First-principles data

According to SevenNet-0 (machine-learned potential), tetragonal Ga2Ni5Si (I4/mmm, tetragonal) (remark: without LO-TO splitting) has a top zone-centre optical mode of 272 cm^-1.
At the EAM (force field) level, TaW2Mo (Fm-3m) (remark: without LO-TO splitting) shows a top zone-centre optical mode of 206 cm^-1.
At the DFT (PBEsol) level, Cu2ZnSiS3Se (Cm) (remark: without LO-TO splitting) shows a top zone-centre optical mode of 484 cm^-1.
According to EAM (force field), tetragonal Ni8Mo (I4/mmm, tetragonal) (remark: without LO-TO splitting) has a top zone-centre optical mode of 281 cm^-1.